First-principles data

α-cristobalite SiO2(101) at a hydroxyl coverage of 4.9 nm⁻² (one OH per silanol Si), reaction O-SnMe(NMe2)2* + NH3 → O-SnMe(NH2)(NMe2)* + HNMe2 (co-reactant's ligand exchange; following O-H* + SnMe(NMe2)3 → O-SnMe(NMe2)2* + HNMe2; the grafted Sn is bonded to one O of the surface), cell area 1.63 nm² by r²SCAN+rVV10 → ZPE(TS) − ZPE(adsorbed reactants) -0.04 eV, ΔZPE‡ relative to the separated reactants 0.06 eV, ΔZPE of adsorption prior to reaction 0.10 eV, reaction zero-point energy change ΔZPE (infinitely separated reactants to infinitely separated products) 0.11 eV